Calculated properties

gaseous InH(OMe) (name: hydrido(methoxo)indium) was studied in binary-encounter-Bethe (BEB) theory on G0W0 levels//ωB97X-D3(BJ) (remark: not checked against measurements), where its total electron-impact ionization cross section at 10 eV equals 0.263 Å², its total electron-impact ionization cross section at 12 eV equals 0.866 Å², its total electron-impact ionization cross section at 15 eV equals 1.95 Å², its total electron-impact ionization cross section at 20 eV equals 4.02 Å², its total electron-impact ionization cross section at 30 eV equals 6.85 Å² and its total electron-impact ionization cross section at 50 eV equals 9.41 Å².

Within binary-encounter-Bethe (BEB) theory on G0W0 levels//ωB97X-D3(BJ), gaseous AlCl2(dmp) (name: dichloro(3-dimethylaminopropyl)aluminium) (remark: not checked against measurements) is found to have a total electron-impact ionization cross section at 10 eV of 0.0339 Å², a total electron-impact ionization cross section at 12 eV of 0.713 Å², a total electron-impact ionization cross section at 15 eV of 3.70 Å², a total electron-impact ionization cross section at 20 eV of 9.68 Å², a total electron-impact ionization cross section at 30 eV of 18.2 Å² and a total electron-impact ionization cross section at 50 eV of 25.0 Å².